r2SCAN+rVV10 run on RuNiCu2Al4 (Amm2, orthorhombic) finished: DOS near EF (about ±0.4 eV) = 0.295 states/eV per atom
PET-OMat-S (machine-learned potential) run on MgPb2SSe2 (P3m1, trigonal) finished: bulk elastic modulus = 49 GPa
DFT-HSE06 run on Pt8Al (I4/mmm, tetragonal) finished: DOS near EF (about ±0.2 eV) = 0.688 states/eV per atom
rev-vdW-DF2 run on CaRhZn (C2/m, monoclinic), Ga dopant on a Zn site, 1-in-12 replacement finished: DOS near EF (about ±0.4 eV) = 0.590 states/eV per atom
DFT-r2SCAN run on W5AlN6 (P3m1, trigonal), neutral W vacancy (site 1 of 5), pure-element reservoirs, 48-atom supercell finished: E_f = 1.41 eV
HISS run on Sc4ZrRu5 (P4/mmm, tetragonal) finished: DOS near EF (about ±0.2 eV) = 0.420 states/eV per atom
HISS+SOC run on BiTe2Br4 (P-1), sheet, 2 layers finished: CBM depth below vacuum = 5.73 eV
PET-OMAD-S (machine-learned potential) run on Sc3Rh2Al (P4/mmm) finished: E_f = -0.82 eV atom⁻¹
DFT-r2SCAN run on CoPt2Cu (R3m, rhombohedral), (11-20) surface plane, 5.3 Å slab finished: total magnetic moment per atom = 0.65 μ_B/atom
sX-LDA run on Na2CN2 (C2/m, monoclinic), (100) surface plane, 11.8 Å slab finished: CBM depth below vacuum = 1.87 eV
DFT-HSE06 run on Tl2SeBr6 (I4/m, tetragonal), neutral Tl vacancy, pure-element reservoirs, 36-atom supercell (remark: doubtful: it includes the strain energy of another functional's geometry) finished: E_f = 3.19 eV
DFT-PBEsol run on AlB2-type ScB2 finished: DOS near EF (about ±0.4 eV) = 0.287 states/eV per atom